Calculated properties

crystal, space group, theory, result
HfNI, R-3m, r2SCAN+rVV10, rms atomic displacement of hafnium per Cartesian direction at 298 K 0.066 Å; rms atomic displacement of nitrogen per Cartesian direction at 298 K 0.075 Å; rms atomic displacement of iodine per Cartesian direction at 298 K 0.085 Å
O₄PdZn₂, Imma, r2SCAN, rms atomic displacement of zinc per Cartesian direction at 298 K 0.081 Å; rms atomic displacement of palladium per Cartesian direction at 298 K 0.056 Å; rms atomic displacement of oxygen per Cartesian direction at 298 K 0.075 Å